Calculated properties

the second intermediate in the cleavage of the Zr–O bond of the ZrO2 cluster model Zr(OH)3-OZr(OH)3 by HF2⁻ in aqueous solution (no further explicit waters, etchant at 1 mol/L, a path on which the metal first binds the new group; at this point: with the bond whole and a new group other than water on the metal) was studied in B3LYP-D4/C-PCM, where its Zr-O distance (bond to the leaving group) equals 1.971 Å. Substitutional O (O_C) in diamond (C) (q = +2) was studied in HSE06 (partly with r2SCAN force constants) + T-matrix (remark: not checked against measurements; from a small supercell, whose images affect the defect strongly), where its lowest resonant phonon-scattering frequency (sharp or broad, from the scattering phase shifts) equals 9.7 THz.